Simulation summary

We ran DFT (LDA) on a tetragonal LaYAl2(1 1 0) slab (space group P4/mmm, #123) (10.3 Å film) and found that its electron work function is 3.23 eV.
When monoclinic Y7ScSi8 (space group C2/m, #12) (far pair) is calculated with DFT-r2SCAN, the DOS within ~0.4 eV of E_F is 0.493 states/eV per atom and the pair binding energy (negative = bound) is -0.004 eV.
We ran r2SCAN+D3(BJ) on a tetragonal Mg2Zn3S4Se(1 0 0) slab (space group I-4m2, #119) (5.8 Å film) (remark: doubtful: it includes the strain energy of another functional's geometry) and found that its surface energy per unit area is 0.72 J m⁻².
When a 2D sheet of rhombohedral Cu2TeCl6 (space group R-3, #148) (1 layer) is calculated with DFT (LDA), the electron affinity is 4.57 eV.
When an orthorhombic SnGe5(1 1 0) slab (space group Cmc21, #36) (12.3 Å film, hydrogen-capped) is calculated with TM, the calculated E_g^dir is 0.838 eV.
When orthorhombic HfZrN2 (space group Pmmn, #59) is calculated with r2SCAN+D3(BJ), the DOS within ~0.4 eV of E_F is 0.240 states/eV per atom.
When a neutral O interstitial in ScIn2Ga2N5 (space group R3m) (30-atom cell) is calculated with r2SCAN+rVV10, the calculated largest energy gap near the Fermi level is 1.099 eV and the calculated electronic gap between occupied and empty levels is 1.099 eV.
We ran HSE12s on a 2D sheet of orthorhombic LaBrI2 (space group Cmcm, #63) (1 layer) and found that its calculated bandgap is 3.54 eV.
When a wolframite-type scandium orthotantalate(1 1 0) slab (3.7 Å film) is calculated with TASK, the E_vac − E_VBM is 7.11 eV.
We ran r2SCAN+D3(BJ)+SOC on rhombohedral LaScSe2 (space group R-3m, #166) and found that its DOS within ~0.2 eV of E_F is 0.579 states/eV per atom and its average v_F is 5.465 10⁵ m/s.
We ran DFT-r2SCAN on trigonal BaMnP2Se8 (space group P-3, #147) and found that its lattice constant a is 6.225 Å, its c is 9.046 Å, its ρ is 4.846 g/cc, its avg. NN distance r_NN is 2.355 Å and its minimum nearest-neighbour distance is 2.160 Å.
When BaTiN2 (space group P4/nmm) is calculated with MACE-MPA-0 (machine-learned potential), the cell volume per atom is 16.4 Å³ per atom.
We ran DFT-PBEsol on a tetragonal ScSbTe(1 0 0) slab (space group I4/mmm, #139) (4.1 Å film) and found that its E_vac − E_VBM is 4.92 eV.
When P on the Te site (P_Te) (site 1 of 3) in triclinic Mo4Se5Te3 (space group P1, #1) (1 in 6) is calculated with TASK, the calculated largest energy gap near the Fermi level is 0.511 eV and the calculated electronic gap between occupied and empty levels is 0.000 eV.
When N on the O site (N_O) (site 1 of 2) in orthorhombic Ba2SrO3 (space group Fddd, #70) (1 in 12) is calculated with TASK (remark: doubtful: differences from other cells or methods may come from unequal k-meshes, smearings or other settings), the max. atomic spin moment m_s is 0.629 Bohr magnetons.
We ran HSEsol+SOC on a cubic TiV2Mo(1 1 0) slab (space group F-43m, #216) (8.6 Å film) and found that its DOS within ~0.2 eV of E_F is 1.002 states/eV per atom.
We ran HSEsol on Au substituting for Cu in SrCuGa2Al (space group I-4m2) (1 in 5) and found that its DOS within ~0.4 eV of E_F is 0.304 states/eV per atom.
We ran DFT-r2SCAN on a tetragonal Fe5WSi4(1 1 0) slab (space group P4/mmm, #123) (3.8 Å film) and found that its net spin moment is 0.72 Bohr magnetons per atom.
We ran r2SCAN+rVV10 on Fe substituting for Ru in Ta3Ru (space group Fm-3m) (1 in 8) and found that its DOS within ~0.4 eV of E_F is 0.647 states/eV per atom.
We ran DFT-PBEsol on a (010) slab of TiCoAl4 (about 10 Å thick (on the ordered crystal's own axes), with Ge for the outermost Al) and found that its DOS within ~0.2 eV of E_F is 0.598 states/eV per atom.
We ran PBE0 on Lu on the Ba site (Lu_Ba) in rhombohedral Ba2LaRuO6 (space group R-3, #148) (1 in 6) (remark: not the ground state) and found that its calculated electronic gap between occupied and empty levels is 0.383 eV, its total magnetic moment per cell is 8 Bohr magnetons and its max. atomic spin moment m_s is 1.840 Bohr magnetons.
When Al on the Ge site (Al_Ge) in stannite-type copper cobalt germanium sulfide (1 in 4) is calculated with DFT-r2SCAN (remark: not the ground state), the substitution energy E_sub is -1.97 eV.
We ran DFT-PBEsol on a trigonal VWAl(11-20) slab (space group P3m1, #156) (10.8 Å film) and found that its electron work function is 4.65 eV.
We ran evGW@r2SCAN on monoclinic Cd3ZnSSe3 (space group Pm, #6) and found that its calculated largest energy gap near the Fermi level is 1.579 eV and its calculated electronic gap between occupied and empty levels is 1.579 eV.